At the r2SCAN level, an In atom (bonded to 6 O at 2.09 to 2.42 Å) in amorphous InGaZnO4 of low density (4.75 g/cm³) (defect-free, quenched sample 2) (remark: such values missed their lab check, which had only other elements; a learned potential made the glass) shows a QCC C_Q for In-115 of -282 MHz and an EFG asymmetry parameter η of 0.32.